DFT results

With transition-state theory on HSE06-D3(BJ)//r²SCAN+rVV10, we obtain for MoO2Cl2 adsorbed on a full inhibitor layer of phenylphosphonic acid (bound by PhPO3H2 + OH* → PC6H6O3* + H2O; 3.4 per nm²) on OH-terminated amorphous SiO₂ (4.1 OH nm⁻²) (simulation cell cross-section 1.45 nm²) (remark: not checked against measurements; one patch of a glass that a learned potential made; the slab has a lower form; with estimated vibrations) an Arrhenius activation energy of molecular desorption at 400 °C of 1.13 eV, a log10 of the first-order rate constant for molecular desorption in s⁻¹ at 250 °C of 7.0, a log10 of the first-order rate constant for molecular desorption in s⁻¹ at 400 °C of 9.5 and a log10 of the first-order rate constant for molecular desorption in s⁻¹ at 550 °C of 11.0.
Calculations on the reaction O-H* + Hf(NO3)4 → O-Hf(NO3)3* + HNO3 at a full inhibitor layer of aniline (bound by aniline + OH* → C6H6N* + H2O; 4.2 per nm²) on amorphous HfO2 with 6.7 OH per nm² (1.19 nm² cell) with rev-vdW-DF2//r²SCAN+rVV10 (remark: not checked against measurements; a surface atom is drawn up, over an unknown barrier; from a constrained structure, not a true saddle; one patch of a glass that a learned potential made; the top may be a constrained point on the way into the layer) yield a TS energy relative to separated reactants of 1.55 eV and a change in transition-state energy due to the inhibitor (inhibited − uninhibited, most favorable site on each) of 2.68 eV.
With r²SCAN+rVV10, we obtain for the reaction C2H5* → C2H4 + H* at a full inhibitor layer of iodoethane (bound by EtI → C2H5* + I*; 1.7 per nm²) on clean TiN(100) surface (simulation cell cross-section 1.78 nm²) a dTS(C–H) of the bond cleaved in the reaction of 1.87 Å, a dTS(C–Ti) of the bond cleaved in the reaction of 2.47 Å, a lower bound on the saddle-point imaginary frequency of 485 cm^-1 and an Ea(with ZPE) − Ea(without ZPE) of -0.14 eV.
With r²SCAN+rVV10, we obtain for the reaction Ru(EtCp)2 → C14H17Ru* + H* (by C-H scission; Ru(EtCp)2 = bis(ethylcyclopentadienyl)ruthenium) at a full inhibitor layer of aniline (bound by aniline → C6H6N* + ½ H2; 3.3 per nm²) on Ru(101̄0) (clean surface) (simulation cell cross-section 0.92 nm²) (remark: r2SCAN+rVV10's magnetism here may be an artefact; the inhibitors move aside, over an unknown barrier) a TS bond length of the reacting C–H pair of 1.53 Å, a TS bond length of the reacting H–Ru pair of 1.71 Å and a TS bond length of the reacting C–Ru pair of 2.32 Å.
With transition-state theory on r²SCAN+rVV10, we obtain for HfCl4 adsorbed on a full inhibitor layer of aniline (bound by aniline → C6H6N* + ½ H2; 2.7 per nm²), less one molecule per cell, on W(110) (clean surface) (in-plane cell area 1.48 nm², pressure of the gas 10 Pa) (remark: not checked against measurements; with estimated vibrations) a log₁₀ of the equilibrium fractional surface coverage of the undissociated molecule at 250 °C, reactions excluded of 0.0.
Calculations on the reaction HfCl4 → HfCl3* + Cl* at a full inhibitor layer of phenylphosphonic acid (bound by PhPO3H2 → PC6H6O3* + ½ H2; 4.7 per nm²) on Cu(111) (clean surface) (in-plane cell area 1.48 nm², pressure of the gas 10 Pa) with transition-state theory on optB88-vdW//r²SCAN+rVV10 (remark: not checked against measurements; from a constrained structure, not a true saddle; the final products' energy is unknown; the inhibitors move aside, over an unknown barrier; the top may be a constrained point on the way into the layer; with estimated vibrations) yield a log10(r_net / s⁻¹) per site at 150 °C, competing reactions neglected of -37.0, a log10(r_net / s⁻¹) per site at 250 °C, competing reactions neglected of -29.8 and a log10(r_net / s⁻¹) per site at 350 °C, competing reactions neglected of -24.9.